Simulation summary

Within DFT-r2SCAN, Co4InS8 in F-43m, No. 216 is found to have an interband ε_2 at 0.5 eV of 16, an interband ε_2 at 0.75 eV of 6.6, an interband ε_2 at 1 eV of 4.9, an interband ε_2 at 1.25 eV of 6.2, an interband ε_2 at 1.5 eV of 11 and an interband ε_2 at 2 eV of 11.
Within DFT-r2SCAN, CaCoRuSi2 in I-4m2, No. 119 is found to have an interband ε_2 at 3 eV of 11 and an interband ε_2 at 5 eV of 5.8.